Compound  Symmetry  System  Method  Remark  Result
ZrNb5N6  No. 155  neutral Nb vacancy defect (site 2 of 2), supercell size: 48 atoms  r2SCAN  -  mean outward shift of the defect site's first shell of neighbours 0.075 Å; largest shift of a host atom 0.084 Å
CoAg2Cu  No. 8  Zn substituting for Cu, 1 in every 9 substituted  BEEF-vdW  -  density of states within about 0.4 eV of the Fermi level 0.702 states/eV per atom; spin polarisation near the Fermi level -58.00 %; net spin moment of the cell 14.65 μB; largest spin moment on one atom 1.762 μB
Hf4TaMo3Ge4  No. 6  -  BEEF-vdW  -  theoretical band gap 0.00 eV
V4AuC3  No. 194  -  PBEsol  -  density of states within about 0.4 eV of the Fermi level 0.554 states/eV per atom; shear modulus (Hill average) 126.5 GPa; Young's modulus (Hill average) 325.4 GPa; elastic constant C11 470.9 GPa; elastic constant C12 161.8 GPa; elastic constant C13 148.3 GPa
Pt2Ag  No. 141  -  PBEsol  -  lattice constant a 5.207 Å; lattice constant c 7.388 Å; density 16.52 g/cm³; mean distance to the nearest neighbour 2.753 Å; mean distance from Ag to its 16 nearest neighbours 3.090 Å
Mg3Pb3P2TeO14  No. 150  F substituting for O (site 3 of 3), 1 in every 28 substituted  r2SCAN  doubtful: two programs disagree under PBEsol  substitution energy 1.41 eV
ordered Y3Au2Al0.5Ga0.5  No. 139  -  PET-MAD-S 1.6 (machine-learned potential)  -  transverse speed of sound in a polycrystal 1.895 km/s; elastic Debye temperature 221.7 K
Y2NiAl8  P4/mmm  -  LDA  -  density of states within about 0.4 eV of the Fermi level 0.318 states/eV per atom
IrCo  No. 187  (11-20) slab, thickness t = 5.3 Å  PBEsol+SOC  -  work function 4.99 eV
Ta2Si  No. 62  Co substituting for Ta (10-fold site), 1 in every 16 substituted  BLYP  doubtful: it includes the strain energy of another functional's geometry  substitution energy 0.80 eV
Ti2InN MAX phase  -  Pd substituting for Ti, 1 in every 16 substituted  AM05  doubtful: it includes the strain energy of another functional's geometry  substitution energy 2.35 eV
Ba3SrAs  No. 166  -  HSE06  -  density of states within about 0.4 eV of the Fermi level 0.874 states/eV per atom